Calculated properties

Compound, System, Functional, Remark, Quadrupole coupling constant C_Q of ¹¹⁵In [MHz]
amorphous InGaZnO4 of low density (5.24 g/cm³), "In atom (bonded to 4 O; 3.03 Å from the defect) at an O vacancy holding two H (charge +2; as one H on metal and a hydroxyl; the missing O was bonded to 1 In, 1 Ga and 1 Zn; nearest metals Ga at 1.6 Å, Zn at 2.0 Å, Zn at 3.0 Å, In at 3.0 Å and In at 3.6 Å)", HSE06 on r2SCAN geometries, "such values missed their lab check, which had only other elements; a learned potential made the glass", 494